orthorhombic Mg$_{5}$In$_{6}$Ga intermetallic in Immm, #71 | DFT-HSE06 | calculated E$_{g}$: 0.00 eV
WSTe in R3m, sheet, 1 layer | WC | calculated E$_{g}$: 1.35 eV
Sc6GeS5 in C2/m | HISS | calculated E$_{g}$: 0.00 eV
tetragonal LaSnSe (lanthanum tin selenide) in P4/nmm, #129, (100) slab, 4.2 Å thin film | HSE12 (remark: doubtful) | calculated E$_{g}$: 0.77 eV
tetragonal TiAl$_{2}$ intermetallic in I4$_{1}$/amd, #141, (001) slab, 12.1 Å thin film | WC | calculated E$_{g}$: 0.00 eV
trigonal SrYZn$_{2}$Ga$_{2}$ intermetallic in P-3m1, #164 | DFT-HSE06 | calculated E$_{g}$: 0.00 eV
tetragonal Fe$_{2}$PtNi intermetallic in I4/mmm, #139, (100) slab, 7.3 Å thin film | DFT-HSE06 | calculated E$_{g}$: 0.00 eV
orthorhombic ScPtGa intermetallic in Pnma, #62 | DFT-HSE06 | calculated E$_{g}$: 0.00 eV